Calculated properties

With LAK on r2SCAN geometries, we obtain for a hydroxyl's O at an O vacancy holding two H (charge +2) in amorphous In-Zn oxide (In:Zn = 1:1) (remark: such values missed their lab check; a learned potential made the glass; some sites aren't minima in HSE06; some sites include a lasting rearrangement of the glass) a ¹⁷O C_Q magnitude (mean of 7 sites) of 4.78 MHz, a minimum absolute nuclear quadrupole coupling constant C_Q of oxygen-17 among 7 sites of 3.97 MHz, an unsigned ¹⁷O QCC (C_Q), max. over 7 sites of 5.95 MHz and a ¹⁷O NQCC (C_Q) magnitude scatter (1σ, N = 7 sites) of 0.84 MHz.
With PBEsol ΔSCF on r2SCAN+rVV10 geometries, we obtain for a C atom (in C2H6In; bonded to 3 H and In; one of 2 alike) of the adsorbed product of the step O-H* + InMe3 → O-InMe2* + CH4 on hydroxylated (-111) surface of monoclinic ZrO2 (2.3 terminal OH/nm², 2.3 bridging OH/nm², 2.3 H2O/nm²) (adsorption density 0.75 nm⁻²) (remark: its lab check passed, but had no case like this; the product may have lower forms) a C 1s core ionization energy (relative to the vacuum level of the surface with no adsorbate, calibrated using one experimental peak) of 288.81 eV.
Calculations on one additional Cl atom incorporated in an amorphous Ta50N32O18 matrix (in one cell, at the highest saddle of the easiest endless path, with nearby atoms Ta 2.30, Ta 2.33, Ta 2.45, N 2.48, N 2.62, Ta 2.65, Ta 2.90 Å away) with DFT (r2SCAN) (remark: a learned potential made the glass; no mode is imaginary here, as the unstable one also moves the host) yield a Cl vib. freq. (lowest of 3, fixed host) of 116 cm⁻¹, a Cl vibrational frequency (host atoms fixed, middle of three modes) of 355 cm⁻¹ and a vibration frequency of the stiffest of the three chlorine modes in a static host of 440 cm⁻¹.
Calculations on the reaction Mo((CH3)3CN)2(N(CH3)2)2* → Mo(CH3C(CH2)(CH3)N)((CH3)3CN)(N(CH3)2)2* + H* on Si-terminated tetragonal MoSi2(112) precovered with 2.4 N(CH3)2 per nm² (1.65 nm² surface supercell) with r2SCAN+rVV10//rev-vdW-DF2 (remark: the same calculation in rev-vdW-DF2 missed its lab check on clean surfaces' barriers; the layer rearranges into a higher form than its reference, and a lower one may exist; the clean surface was searched harder than the layer; it binds differently on the clean surface) yield a ΔΔE_TS (covered − clean, each vs. gas phase) of 0.75 eV.
Calculations on an O atom (bonded to 2 In and 1 Zn; 3.10 Å from the defect) at an O vacancy holding one H (charge +1; as H on metal; the missing O was bonded to 2 In and 2 Zn; nearest metals Zn at 1.9 Å, In at 2.2 Å, In at 2.4 Å, Zn at 2.7 Å and Zn at 3.6 Å) in a-InZnO (In:Zn = 1:5) with LAK on r2SCAN geometries (remark: such values missed their lab check; a learned potential made the glass) yield a C_Q(¹⁷O) of 4.39 MHz.
Calculations on the reaction Si-C + HBr → Si-Br + H-C of one molecule with one Si-C bond in SiOCN glass (H atomic fraction 11%, model stoichiometry Si40O40N18C10H14) (lowest obtained in a survey of bonds of the same type) with PBE0-D3(BJ) on r2SCAN+rVV10 geometries (remark: barely checked against measurements; the glass is a bond-switching model; probably about 0.2 eV too low, to judge by coupled cluster on molecules) yield an energy of the activated complex relative to the free gas and the bare glass of 0.49 eV.
Calculations on the reaction Ir(C2H4)2(Cp)* → Ir(C2H4)(Cp)* + C2H4* on Ir(111) precovered with 5.0 O per nm² (1.61 nm² surface supercell) with optB88-vdW//rev-vdW-DF2 (remark: the same calculation in rev-vdW-DF2 missed its lab check on clean surfaces' barriers; the clean surface's value is doubtful) yield a ΔΔE_TS (covered − clean, each vs. gas phase) of 0.14 eV.
Calculations on polar Pca2₁ HfO2 containing In on 6.25% of cation sites together with compensating O-site vacancies on 1.56% of O sites (in-plane lattice fixed to the polar phase's (001) plane at -2% biaxial strain, most stable orientation of this phase, one Hf30In2O63 special quasirandom structure) with DFT (LDA) (remark: not checked against measurements) yield a smallest pseudocubic lattice constant of 4.888 Å, a length of the middle pseudocubic axis of 5.080 Å and a largest of the three pseudocubic cell lengths of 5.207 Å.
Calculations on the reaction O-AlMe2* + Me2NNH2 → O-AlMe(NHNMe2)* + CH4 (co-reactant's ligand exchange; following O-H* + AlMe3 → O-AlMe2* + CH4; the grafted Al is bonded to one O and one OH of the surface) on (101) surface of α-cristobalite SiO2 with 4.9 Q³ silanols per nm² (1.63 nm² surface cell) with r2SCAN+rVV10 (remark: not checked against measurements) yield a reaction energy from separated reactants to separated products at the most favorable site found of -1.52 eV and a reaction energy from isolated reactants to adsorbed products (before desorption) of -1.00 eV.
Calculations on an isolated Pt adatom on Mo(110) under 3% biaxial compressive strain with r2SCAN+rVV10 (remark: not checked against measurements) yield a lowest hopping diffusion barrier of 0.600 eV.
Calculations on N atoms randomly occupying interstitial sites in Co [P63/mmc, #194] (concentration of 12.0 per 100 lattice sites, magnetic moments initialized parallel) with r2SCAN on PBEsol geometries (remark: this functional tends to overestimate metals' moments) yield a g(E_F), electronic density of states per atom at the Fermi level of 0.79 states/(eV atom).
With PBE0-D3(BJ)/SMD//B3LYP-D4, we obtain for the aqueous-phase hydrolysis of the In-As linkage by H3O⁺ in the In(OH)2(H2O)-AsH2 cluster representing InAs (+1 explicit H2O, [etchant] = 1 M, hydrolytic route) (remark: this method missed its lab check; includes the metal's uptake of water; the metal may hold too few waters; with so few waters the separated reactants lie too high, so the etchant seems too reactive) a reactant-complex free energy at 25 °C, referenced to the free reactants of -48.7 kJ/mol, a first-TS Gibbs energy measured from the separated reactants, 3 H transfers, 25 °C of 43.5 kJ/mol, a G(intermediate) − G(separated reactants) at 25 °C (bond intact, no new metal-bound group other than water) of -2.4 kJ/mol and a free energy of the product complex with respect to the isolated reactants at 25 °C of 19.3 kJ/mol.
With DFT (r2SCAN), we obtain for As on Si's site next to interstitial N in 4H-SiC [P63mc] (4H polytype, charge 0, C1 symmetry, local vibrational mode: the 2nd highest of 2) (remark: may lie within the host's longitudinal optical band) a ν_harm(¹⁵N) − ν_harm(¹⁴N) for isotopic substitution of the defect N of -7.3 cm⁻¹.
Calculations on the band of the antisymmetric deformation of CH3 bonded to C (mixed with the scissor of CH2 bonded to C and N; 5 modes per cell) at the reacting site after the step Ge-H* + Hf(NEtMe)4 → Ge-Hf(NEtMe)3* + HNEtMe on H-passivated Ge(100)-2×1 surface made up of H–Ge–Ge–H dimers (1.3 nm² supercell) with r2SCAN+rVV10 (remark: not checked against measurements; the product may have lower forms) yield an IR intensity per cell from the dynamic dipole normal to the surface of 10 km/mol.
Calculations on Ga(C2O4)3³⁻ (aq) (octahedral, singlet, ligand bound by 6 carboxyl O; ligand, in any protonation state: oxalate) with ωB97M-V/SMD//B3LYP-D4 with no outer waters yield an energy of the highest occupied molecular orbital of -9.869 eV, an E(LUMO) (may correspond to a diffuse state) of 0.958 eV, a solvation free energy (continuum model) of -1396.9 kJ/mol and a μ about the COM of 0.02 D.
Calculations on the reaction MoH2(Cp)* → MoH(Cp)* + H* on Si-terminated Mo5Si3(110) with harmonic transition-state theory on r2SCAN+rVV10//rev-vdW-DF2 (remark: the same calculation in rev-vdW-DF2 missed its lab check on barriers) yield a log10 of the forward rate coefficient in s⁻¹ at 200 °C of 13.0, a log10 of the forward rate coefficient in s⁻¹ at 300 °C of 13.1, a log10 of the forward rate coefficient in s⁻¹ at 400 °C of 13.1 and a lg(k_rev/s⁻¹) at 300 °C, site-normalised, unit coverages of 10.0.